crystal, system, theory, remark, result
amorphous HfO2 with 6.7 OH/nm², "reaction O-H* + Y(MeCp)3 → O-Y(MeCp)2* + MeCpH (Y(MeCp)3 = tris(methylcyclopentadienyl)yttrium), 1.19 nm² cell, gas at 10 Pa", transition-state theory on rev-vdW-DF2//r2SCAN+rVV10, this method missed its lab check on sticking probabilities; a lower path may exist; crowded by its periodic images; one patch of a glass that a learned potential made, "lg(r_net / s⁻¹) per site, competing pathways excluded, T = 150 °C 4.2; lg(r_net / s⁻¹) per site, competing pathways excluded, T = 250 °C 4.1; lg(r_net / s⁻¹) per site, competing pathways excluded, T = 350 °C 3.7; lg(r_net / s⁻¹) per site, competing pathways excluded, T = 450 °C 2.9"
amorphous SiO2 with 4.1 OH/nm², "bis(1-dimethylamino-2-propoxo)copper adsorbed on a full inhibitor layer of (dimethylamino)trimethylsilane (bound by SiMe3(NMe2) + H* → SiC3H9* + C2H7N; 2.8 per nm²), less one molecule per cell,, 1.45 nm² cell", transition-state theory on optB88-vdW//r2SCAN+rVV10, not checked against measurements; one patch of a glass that a learned potential made; the slab has a lower form; with estimated vibrations, molecular desorption activation energy from the local Arrhenius slope at 250 °C 1.32 eV; log10 k_des (k_des in s⁻¹) for desorption of the intact molecule at 150 °C 3.4; log10 k_des (k_des in s⁻¹) for desorption of the intact molecule at 250 °C 6.4; log10 k_des (k_des in s⁻¹) for desorption of the intact molecule at 350 °C 8.4
amorphous Al2O3 surface with an OH density of 7.2 nm⁻² and chemisorbed O-Ru(EtCp)* formed when Ru(EtCp)(NC4H4) reacts at O-H* and releases pyrrole, "reaction Ru(EtCp)* + H2 → RuH* + EtCpH, 1.11 nm² cell, gas at 10 Pa", transition-state theory on rev-vdW-DF2//r2SCAN+rVV10, "not checked against measurements; from a constrained structure, not a true saddle; one patch of a glass that a learned potential made; the precursor's own reaction is doubtful; the reference surface relaxed to a lower form; the slab has a lower form; with estimated vibrations", "lg(r_net / s⁻¹) per site, competing pathways excluded, T = 150 °C -36.7; lg(r_net / s⁻¹) per site, competing pathways excluded, T = 250 °C -28.3; lg(r_net / s⁻¹) per site, competing pathways excluded, T = 350 °C -22.5; lg(r_net / s⁻¹) per site, competing pathways excluded, T = 450 °C -18.4"
pristine Ru(0001), "(cyclopentadienyl)tris(dimethylamido)hafnium adsorbed on a full inhibitor layer of (dimethylamino)trimethylsilane (bound by SiMe3(NMe2) → SiC5H14N* + ½ H2; 1.9 per nm²), 1.57 nm² cell", optB88-vdW//r2SCAN+rVV10, not checked against measurements, "molecular adsorption energy, E(surface + molecule) − E(surface) − E(molecule) -0.93 eV"
bare Mo(110), "reaction Mo(CO)6 → Mo(CO)5* + CO* at a full inhibitor layer of butanethiol (bound by BuSH → C4H9S* + ½ H2; 5.9 per nm²), 1.54 nm² cell", rev-vdW-DF2//r2SCAN+rVV10, "not checked against measurements; a higher saddle may lie on the way; the inhibitors move aside, over an unknown barrier; the top is only an upper limit; the top may be a constrained point on the way into the layer", "saddle-point energy relative to the isolated reactants 1.73 eV; shift of the transition-state energy by the inhibitor, inhibited less uninhibited surface, each at its best site 6.36 eV"
clean (100) surface of TiN, "reaction MoCl5 → MoCl4* + Cl* at a full inhibitor layer of phenylphosphonic acid (bound by PhPO3H2 → PC6H6O3* + ½ H2; 4.5 per nm²), less one molecule per cell,, 1.78 nm² cell, gas at 10 Pa", transition-state theory on optB88-vdW//r2SCAN+rVV10, "not checked against measurements; a product has no bond to the surface, and might desorb; each molecule is taken to wait as the bound ion; from a constrained structure, not a true saddle; the top may be a constrained point on the way into the layer; with estimated vibrations", log10(k_rev/s⁻¹) at 400 °C 6.3
OH-terminated a-MoO3 (4.1 OH/nm²) as a model for molybdenum native oxide, "reaction Mo(C6H6)2 → Mo(C6H6)* + C6H6, 1.46 nm² cell", HSE06-D3(BJ)//r2SCAN+rVV10, not checked against measurements; a structure isn't fully relaxed; one patch of a glass that a learned potential made; other bonds change too, ΔE_r for non-interacting reactants going to non-interacting products -1.49 eV
pristine Cu(111), "reaction [C4H9S]* + AlH3(NMe3) → H* + [C4H9S]AlH2(NMe3) (AlH3(NMe3) = trihydrido(trimethylamine)aluminium) at a full inhibitor layer of butanethiol (bound by BuSH → C4H9S* + ½ H2; 6.1 per nm²), less one molecule per cell,, 1.48 nm² cell, gas at 10 Pa", transition-state theory on rev-vdW-DF2//r2SCAN+rVV10, not checked against measurements; with estimated vibrations, "Arrhenius activation energy of the gaseous product's desorption step, 250 °C 1.27 eV; log10 k in s⁻¹ for the product desorption step at 250 °C 6.9"
"W(110), with half a layer of O in threefold hollows (2×1)", "reaction HfCl4 → HfCl3* + Cl* at a full inhibitor layer of (dimethylamino)trimethylsilane (bound by SiMe3(NMe2) → SiC3H9* + C2H6N*; 1.2 per nm²), less one molecule per cell,, 1.70 nm² cell", r2SCAN+rVV10, -, reacting Hf···Cl separation at the transition state 2.65 Å; reacting Hf···O separation at the transition state 2.16 Å; reacting Cl···W separation at the transition state 2.86 Å
clean (001) surface of C54-type TiSi2, "reaction C5H7O2* + H2 → Hacac + H* at a full inhibitor layer of acetylacetone (enol) (bound by Hacac → C5H7O2* + H*; 2.6 per nm²), 1.57 nm² cell", rev-vdW-DF2//r2SCAN+rVV10, r2SCAN+rVV10 missed its lab check on layers' densities and losses; the slab has a lower form, ΔE_r for non-interacting reactants going to non-interacting products 2.39 eV
"amorphous Si3N4 with 4.3 NH2 and 4.3 NH per nm², carrying the product of N-H* + Ru(EtCp)(NC4H4) → N-Ru(EtCp)* + pyrrole", "reaction Ru(EtCp)* + H2 → RuH* + EtCpH, 1.16 nm² cell", HSE06-D3(BJ)//r2SCAN+rVV10, not checked against measurements; its edge-sharing tetrahedra may be unusually reactive; one patch of a glass that a learned potential made; the precursor's own reaction is doubtful; the slab has a lower form, "ΔE, separated reactants → adsorbed products 0.58 eV; ΔE_r for non-interacting reactants going to non-interacting products 2.96 eV; reaction energy from the separated reactants to the separated products, with the surface annealed 2.55 eV; desorption energy of the gaseous by-product 2.38 eV"
clean (100) surface of TiC, "reaction Hf(NEtMe)4 → Hf(NEtMe)3* + NEtMe* (Hf(NEtMe)4 = tetrakis(ethylmethylamido)hafnium), 1.21 nm² cell", RPBE//r2SCAN+rVV10, r2SCAN+rVV10 missed its lab check on barriers; a higher saddle may lie on the way; crowded by its periodic images, activation energy E_a referenced to the adsorbed state 0.82 eV; saddle-point energy relative to the isolated reactants 2.25 eV